First-principles data

## orthorhombic Au6Ag2Ge (Cmmm)
DFT (LDA) results
calculated electronic band gap: 0.0 eV

## TaNb3Mo4 (Pmmm), W substituting for Mo (next to 4 Nb and 4 Ta), 1 in 16
MACE-MPA-0 (machine-learned potential) results
substitution energy E_sub: 0.2 eV

## tetragonal Hf2PdNi9 (P4/mmm)
r2SCAN+rVV10 results
electronic DOS in a window of about ±0.4 eV centered on the Fermi energy: 0.782 states/eV per atom
spin polarisation of the electronic states near the Fermi level: -48.32 %
largest local spin magnetic moment μ_spin: 0.766 Bohr magnetons

## orthorhombic CoNi2 (Immm)
PBEsol+SOC results
electronic DOS in a window of about ±0.2 eV centered on the Fermi energy: 0.942 states/eV per atom
largest local spin magnetic moment μ_spin: 1.708 Bohr magnetons
highest atom-resolved orbital moment m_L in absolute value: 0.073 Bohr magnetons

## (10-10) trigonal WCo4Al surface (P-3m1), 12.0 Å film
DFT (r2SCAN) results
work function φ: 4.5 eV

## RhAsTe, (001) film, about 12 Å thick, with P for the outermost As
DFT (r2SCAN) results
EA: 4.7 eV

## Hf2CoNi3Si4 (P-4m2), Bi substituting for Si (next to 2 Co, 2 Ni and 1 Si), 25% Bi
hybrid DFT (HSE06) results
electronic DOS in a window of about ±0.4 eV centered on the Fermi energy: 0.309 states/eV per atom
spin polarisation of the electronic states near the Fermi level: -10.56 %
net spin magnetisation per cell: 1.571 Bohr magnetons
largest local spin magnetic moment μ_spin: 1.605 Bohr magnetons

## orthorhombic MgCdTe2 (Pmn21), neutral Cd-site vacancy (V_Cd), 32-atom cell, from the pure elements
hybrid DFT (HSE06) results
remark: doubtful: it includes the strain energy of another functional's geometry
ΔE_f: 3.9 eV

## AlCoNiCu (Pmmm)
HSE03 results
total magnetic moment per atom: 0.4 μB/atom

## InGa5As6 (P-4m2), Zn substituting for Ga (site 3 of 3), 1 in 20
MACE-MPA-0 (machine-learned potential) results
substitution energy E_sub: 0.2 eV

## (100) orthorhombic YPt2Si surface (Pnma), 3.6 Å film
v2-sregTM results
work function φ: 4.2 eV

## tetragonal MgZnO2 (I-42d), neutral Mg-site vacancy (V_Mg), under +0.75% of biaxial strain in the (001) plane, 32-atom cell, from the pure elements
DFT (LDA) results
remark: doubtful: it includes the strain energy of another functional's geometry
ΔE_f: 8.6 eV

## monoclinic MgCd3Hg2Te6 (C2), substitutional Al on the Hg site (Al_Hg) (site 2 of 2), 1 in 6
DFT (r2SCAN) results
calculated widest band gap in the vicinity of the Fermi level: 0.926 eV
calculated HOMO-LUMO energy gap ΔE_HL: 0.000 eV

## Nb2Pt (P4/nmm)
MACE-MPA-0 (machine-learned potential) results
elastic constant C44: 67.67 GPa
VRH Poisson's ratio: 0.341
longitudinal wave speed c_L in a polycrystal: 4.967 km/s
speed of sound (shear waves, polycrystal): 2.438 km/s
Debye characteristic temperature from elastic data: 315.5 K

## MoReS4 (Pc), sheet, 1 layer
r2SCAN+D3(BJ) results
electronic DOS in a window of about ±0.2 eV centered on the Fermi energy: 0.567 states/eV per atom

## tetragonal Zn2GeSiN4 (I-4), substitutional Bi on the Ge site (Bi_Ge), 1 in 4
DFT (r2SCAN) results
length of lattice vector a: 4.543 Å
length of lattice vector c: 8.707 Å
mean dopant-site bond length (CN = 4): 2.183 Å
change in average atomic volume: 4.148 %